Computed values

* Zn2Ni9Nb [P4/mmm, #123]: DFT (PBE) (remark: doubtful) average DOS within approximately ±0.4 eV of the Fermi level 0.831 states/eV per atom, DOS spin polarization near E_F -29.65 %
* NbMoS4, isolated sheet: DFT (PBE) work function 6.0 eV
* GeSi5N8 [R-3m, #166], under biaxial strain of +0.75% in the (0001) plane: PET-OMat-S+D3(BJ) (machine-learned potential) atomic volume 9 Å³ per atom
* Ag3Cu3Sn2 [Pmm2], -2% biaxial strain in the (001) plane: PET-OMAD-S (machine-learned potential) atomic volume 16 Å³ per atom
* Zn4PbSe3Te2 [R3m, #160]: SevenNet-l3i5 (machine-learned potential) E_f -0.5 eV/atom
* TaVO5 [Pm], at 15 GPa: GW (G0W0 from PBE) calculated smallest valence-to-conduction band gap at the same k-point 2.736 eV
* Pt3S2Se4 [P-3m1]: LDA (VWN) (remark: doubtful) average DOS within approximately ±0.2 eV of the Fermi level 0.208 states/eV per atom
* Ti2CaSrO6 [P4/mmm, #123]: PBE+U average electron effective mass 0.62 m_e
* NbVCSi [R3m]: r2SCAN meta-GGA crystal density 5.938 g/cm³, mean distance to the closest neighbouring atom 2.218 angstrom, cell parameter a 3.025 angstrom, c-axis lattice parameter 19.47 angstrom, mean distance between the niobium site and the 3 closest atoms 2.180 angstrom
* Cr4GaInC2 [P-6m2]: RPBE average DOS within approximately ±0.2 eV of the Fermi level 0.925 states/eV per atom
* CuIn5S4Se4 [Cmm2], -4.5% uniaxial strain along [010]: DFT (PBE) strain-induced change in total energy 8.700 meV atom⁻¹, σ (uniaxial, tension positive) -2.269 GPa
* Co12W2TaTi [Amm2, #38], under biaxial strain of +0.75% in the (001) plane: DFT (PBEsol) longest Ti–neighbour distance in the first coordination sphere 2.535 angstrom, strain along the (001) plane normal -0.444 %
* Al2GaSc3N6 [P3m1, #156]: PET-OMat-S (machine-learned potential) atomic volume 13 Å³ per atom
* WHfEuKO6 [F-43m, #216]: DFT (PBEsol) E_f -2.8 eV/atom
* PbSi4C3Ge2 [R3m], at 6 GPa: DFT-LDA average DOS within approximately ±0.2 eV of the Fermi level 0.171 states/eV per atom
* MoZrN2 [P-6m2, #187], +1% strain along the [1-100] axis, no transverse cell relaxation: SCAN calculated energy gap 0.0 eV